Computed values

WVGe₂Si₂ [P4/mmm]
functional: PET-OMAD-S (machine-learned potential)
volume: 13.7 Å³/atom

wurtzite GaP [P6₃mc], point defect V_Ga (q = 0), 36-atom host supercell
functional: DFT (PBE)
remark: doubtful: the moment doesn't fit the electron count, so bands are partly filled on this k-mesh
net spin moment of the cell: 0.661 μB
largest spin moment on one atom: 0.076 μB

AlIn₂As₃ [P3m1], (112̄0) slab, 8.5 Å slab
functional: revPBE
remark: doubtful: it includes the strain energy of another functional's geometry
surface energy: 0.40 J/m2

RbKS3 [Cmc21]
functional: DFT (PBEsol)
bulk modulus: 18 GPa